Computed values

CrB-type YbSi(001) surface; r2SCAN+rVV10; surface energy σ 1.24 J/m²
Pt4SrBa(311) surface [F-43m]; PBE; surface energy σ 0.93 J/m²
AgNi2Mg3Ac3(11-21) surface [P-62m], spin-unpolarized; r2SCAN; surface energy σ 0.83 J/m²
ZnYAsO(0001) surface [R-3m]; r2SCAN; surface energy σ 0.53 J/m²
Au4Lu(110) surface [I4/m]; r2SCAN+rVV10; surface energy σ 1.55 J/m²
ZnPdLi(010) surface [Cmmm], another termination; r2SCAN; surface energy σ 1.08 J/m²
IrLa(111) surface [P4/mmm]; r2SCAN+rVV10; surface energy σ 1.04 J/m²
Ir3ThGe2(0001) surface [P6/mmm]; r2SCAN+rVV10 (remark: perhaps lowered by a distortion); surface energy σ 1.73 J/m²